Calculated properties

r2SCAN with HSE06 band edges gives the point defect Ag_Hf in ordered Hf₀.₅Zr₀.₅O₂ (space group Cmmm, orthorhombic) (remark: less sure for a partly filled d or f shell; the host's gap may be too narrow) an E(-2/-3) - E_VBM of 2.64 eV and an E_CBM - E(-2/-3) of 2.66 eV. HISS gives Y on Zr's site in ZrSiO4 (space group I41/amd) (net spin 2 μB at charge +1 and 1 μB at charge 0) a mass-weighted atomic displacement between the relaxed +1 and 0 charge states of 2.49 amu^½ Å and a maximum displacement of any atom between the q = +1 and q = 0 geometries of 0.19 Å. r²SCAN predicts that an O atom (bonded to 2 In and 1 Ga; 3.78 Å from the defect) at interstitial H (charge +1; as a hydroxyl; nearest metals Ga at 2.4 Å, In at 2.6 Å, Ga at 3.1 Å, Ga at 3.2 Å and In at 3.2 Å) in a-InGaO (In:Ga = 1:2) (remark: such values missed their lab check; a learned potential made the glass; includes a lasting rearrangement of the glass) has a ¹⁷O C_Q of 4.31 MHz and an EFG asymmetry parameter η of 0.46. RPBE-D3(0) on r2SCAN+rVV10 geometries gives one Cl atom on free-standing graphene with a divacancy whose 4 rim atoms are replaced by N and O in turn (landing-site geometry) a total spin moment M_s of 0.80 μ_B. r2SCAN on r2SCAN+rVV10 geometries predicts that a surface Ge atom (bonded to H and 2 Ge, and to In of the adsorbate; 0.2 Å above the adsorbate-free surface's top heavy atom) beside reacted InMe3 (split into C2H6In (on Ge) and CH3 (on Ge)) on H–Ge(100)(2×1) with one Ge–H bond per dimer atom (areal coverage of 0.78 per square nanometer) (remark: other products may be lower) has a Bader charge on Ge in the ground state of 0.11 e and a Bader charge on Ge in the core-hole state, including the charge of the hole of -0.10 e. DD-r2SCAN predicts that Sb on Si's site next to Sb on Si's site in diamond cubic Si (space group Fd-3m) (net spin 0 μB at charge +2 and 1 μB at charge +1) (remark: the pair isn't bound at some charges; depends on the cell's size) has an E(+2/+1) - E_VBM of 0.85 eV and an E_CBM - E(+2/+1) of 0.29 eV. harmonic transition-state theory on RPBE//rev-vdW-DF2 gives the reaction Ru(acac)2(CO)₂* → Ru(CH₃C(O)CHC(CH₂)O)(acac)(CO)₂* + H* on Ru(0001) precovered with 5.7 CO per nm² (1.59 nm² cell, acac: acetylacetonate) (remark: any barrier to entering the layer is left out; may be too fast, as any rise to the separated fragments isn't counted) a log10 of the reactive sticking probability at 300 °C, assuming no blocking by the layer of -26.6. r²SCAN gives threefold-coordinated Ge atom bonded to two Ge and one O, close to the HfO₂/Ge(001) interface (0.4 Å into the Ge from interface 2, the lower (001) face of Ge against HfO2, total charge 0, reaction: Ge-H + H′2 → Ge-H′ + HH′) (remark: one path at one site in one model; an end point may not be fully relaxed; more than one step, with one saddle converged; not checked against measurements) a transition-state energy relative to the isolated neutral passivated site and gas-phase H₂ of 1.18 eV. r²SCAN predicts that wz-AlN:Ca,Zr with 16.7% Ca and 16.7% Zr as percentages of all cation sites (Al₃₂Ca₈Zr₈N₄₈ SQS (one configuration), (0001) film strained biaxially by -1%, homogeneous +P to -P or reverse switching through the layered hexagonal structure) (remark: not checked against measurements) has a polarization switching barrier of 371.0 meV per formula unit, a total energy change on polarization reversal with the dopant configuration frozen of -15.0 meV per formula unit and a half of the polarisation reversal 2P_s along the c-axis of 116.8 μC/cm². ωB97M-V/C-PCM//B3LYP-D4 predicts that the aqueous etch step in which F⁻ breaks the Si-O bond of SiH₃-OH (3 additional explicit water molecules, 1 M etchant, associative mechanism) (remark: this method missed its lab check) has a relative Gibbs energy of the post-reaction complex (25 °C, separated reactants as zero) of 86.2 kJ mol⁻¹. LAK on r2SCAN geometries gives an O atom (bonded to 3 In; 1.84 Å from the defect) at an O vacancy holding two H (charge +2; as one H on metal and a hydroxyl; the missing O was bonded to 4 In; nearest metals In at 2.1 Å, In at 2.3 Å, In at 2.3 Å, In at 2.7 Å and Zn at 3.7 Å) in a-InZnO (In:Zn = 2:1) (remark: such values missed their lab check; a learned potential made the glass) a ¹⁷O C_Q of 4.35 MHz. r²SCAN predicts that heavily doped BP (F-43m) with 1.56% substitution of B by Ge ([Ge] = 6.7×10²⁰ cm⁻³) (neutral dopants arranged periodically, fixed undoped r2SCAN cell, without spin-orbit interaction) (remark: not checked against measurements) has an E_F − E_C of 0.176 eV. RPBE//rev-vdW-DF2 predicts that the reaction SiH₂I₂* → SiHI₂* + H* on Si-terminated NiSi₂(111) precovered with 5.2 CH₂CHCH₂ per nm² (slab cell with a surface area of 1.15 nm²) (remark: the surface itself rearranges; the layer has a lower arrangement that the search missed; the search may have missed a lower arrangement of the layer; the barrier may be too low, as DFT didn't follow the whole path; the reactant is unbound in this method, so this means little) has an E_TS − E_IS, with the adsorbed reactant as initial state of 1.61 eV. r2SCAN+rVV10 gives interstitial Cr in alpha-GeSe (space group Pnma) (remark: a lower state may be missing) a μ_Cr in the PAW sphere at defect charge state q = -1 of 2.87 μ_B. rev-vdW-DF2 predicts that CH2OH adsorbed on Mo(321) precovered with 3.0 (CH3)3CN per nm² (1.67 nm² cell) (remark: this method missed its lab check on clean surfaces; the layer has a lower arrangement that the search missed; the search may have missed a lower arrangement of the layer; the clean surface's cell may differ in width) has a change in adsorption energy relative to the clean surface (positive = weaker binding) of 0.07 eV. harmonic transition-state theory on r2SCAN+rVV10//rev-vdW-DF2 gives the surface reaction BF₂_ads → BF_ads + F_ads on single-crystal Ir(100) (remark: the same calculation in rev-vdW-DF2 missed its lab check on barriers) a 200 °C forward rate constant, log10(k/s⁻¹) of 4.9, a 300 °C forward rate constant, log10(k/s⁻¹) of 6.2, a 400 °C forward rate constant, log10(k/s⁻¹) of 7.0 and a log10 of the reverse rate coefficient in s⁻¹ per surface site at 300 °C, for unit coverages of the reacting species of 7.1. r2SCAN on r2SCAN+rVV10 geometries predicts that a surface Zr atom (bonded to 6 O, and to C of the adsorbate; 1.1 Å below the adsorbate-free surface's top heavy atom) beside intact adsorbed CO on bare m-ZrO₂(1̄11) surface (areal coverage of 0.75 per square nanometer) has a Bader charge on Zr in the ground state of 2.63 e and a Bader charge on Zr in the core-hole state, including the charge of the hole of 2.67 e. HSE06 predicts that a Si dangling bond backed by two O and one Si near the SiO₂/Si(001) interface (model 2) (0.9 Å into the amorphous SiO2 from interface 1, total charge 0, reaction: Si-H + NH3 → Si-NH2 + H2) (remark: one path at one site in one model; not checked against measurements) has an E_TS − E_IS of 1.32 eV, a reverse activation energy of 0.80 eV and an energy of reaction (final minus initial state) of 0.51 eV. r2SCAN ΔSCF predicts that an O atom (bonded to 2 Zr at 2.11 to 2.18 Å and 1 W at 2.11 Å; 1.8 Å from the defect's centre; 2.0 Å into the orthorhombic Hf0.5Zr0.5O2 from the electrode's outer plane that the polarization points towards) at an O vacancy (2.1 Å into the orthorhombic Hf0.5Zr0.5O2 from the electrode's outer plane that the polarization points towards) in a stack of orthorhombic Hf0.5Zr0.5O2 between W(001) electrodes with 6.0 more O per nm² (remark: atoms' shifts narrowly missed their lab check; one small model of the interface; the stack has a lower, rebuilt form; the shift's zero is unsure by a few tenths of an eV) has a chemical shift of the O 1s line relative to its mean in defect-free orthorhombic Hf₀.₅Zr₀.₅O₂ 3 to 5.5 Å from the metal of -0.32 eV. rev-vdW-DF2//r2SCAN+rVV10 gives the reaction 1/2 N2(g) → N(surface) on N/InP(110) with 2.7 N atoms nm⁻² adsorbed on the originally clean surface (1.47 nm² slab cell) (remark: r2SCAN+rVV10 missed its lab check on metals; a rebuilt layer, which a real surface needn't reach) a ΔE_r averaged over coverage from 0 to this value of 0.10 eV and an average ΔE of reaction over the coverage range from 1.4 per nm² to the present coverage of -0.48 eV. r2SCAN+rVV10 with HSE06 band edges predicts that the point defect Pdᵢ in ordered GeSe₀.₇₅S₀.₂₅ (space group P1̄, triclinic) (ordered phase of the alloy, optimal growth conditions for incorporation, Pd chemical potential -0.94 eV relative to its elemental reference) (remark: a lower state may be missing; the defect may not keep this charge in a larger cell; not checked against measurements) has a formation energy (charge +3, Fermi level at VBM) of 1.40 eV. r²SCAN predicts that Hf substituting for Ru in amorphous Ru₅₀Ti₅₀ (averaged over sites) (remark: this method missed its lab check; a learned potential made the glass; some hops end in hardly any well; only 2 sites gave a value; sites were chosen for an easy hop of the host's atom) has an activation energy of the vacancy hop relative to that of Ru itself (difference in barriers minus vacancy binding) of -0.15 eV. r2SCAN+rVV10//rev-vdW-DF2 gives the reaction SiH₂I₂* → SiH₂I* + I* on Si-terminated NbSi₂(101̄2) precovered with 5.2 I per nm² (slab cell with a surface area of 1.53 nm²) (remark: the same calculation in rev-vdW-DF2 missed its lab check on clean surfaces' barriers; the surface itself rearranges; an adsorbed state may be short-lived; a lower path, on which other bonds change too, may exist) a reverse barrier height, E_b,rev, from products at infinite separation on the surface of 2.05 eV. r2SCAN+rVV10 gives the reaction Mg-O + HF → Mg-F + H-O of one molecule with one Mg-O bond in a-CaMgSi₂O₆ (at one 1.92 Å bond picked for a low transition state, with the attacked Mg bonded to 5 O, and the leaving O to 1 Si, 1 Mg and 1 Ca at angles of 119° and 131° to the bond, in the product) (remark: a learned potential made the glass; other bonds change too; the molecule falls apart with no barrier; the attacked bond doesn't fully break) a leaving-group distance d(Mg–O_lg) at the attacked Mg of 2.10 Å, an internuclear distance r between the attacked magnesium and the fluorine of the attacking molecule of 2.01 Å, a distance d(F–H) between the molecule's F and the H being transferred of 1.70 Å and a distance d(O–H) between the leaving and transferred atoms of 0.99 Å.